At the PBEsol on HSE06 geometries level, a fluorine–nitrogen defect pair (F_O–N_O) in o-hafnium(IV) oxide (Pca2₁, no. 29) (charge -1, spin 1/2, on the O site with 3 Hf at a mean 2.10 Å and the O site with 4 Hf at a mean 2.18 Å, about C1 symmetry, nucleus: Hf with 7 O at 2.06 to 2.20 Å, 3.3 Å from the atom with the most spin) (remark: this charge is never the stable one; the electron may be partly the host's own) shows a net spin on the atom (in its Voronoi cell) of 0.085 electrons.